Simulation summary

r2SCAN gives Li2PtH6 (lithium hexahydridoplatinate(IV)) (space group Fm-3m, #225) a mass density of 4.77 g cm⁻³, a signed distance to the hull of all other phases (positive above) of -44 meV atom⁻¹ and a cohesive energy (E_coh) of 2.96 eV/atom.

r2SCAN gives Mg3MoN4 (space group C2/m, #12) a mass density of 3.89 g cm⁻³, a signed distance to the hull of all other phases (positive above) of 238 meV atom⁻¹ and a cohesive energy (E_coh) of 4.50 eV/atom.